Computed values

ordered Hf0.5Zr0.5O2 (space group Pc), N interstitial (N(i)), polar o-phase, alternating Hf/Zr (001) layers, q = 0, 3-coordinate O site, defect point group C1
functional: HSE06 at r2SCAN's lattice
length of the defect's N-O bond: 1.331 angstrom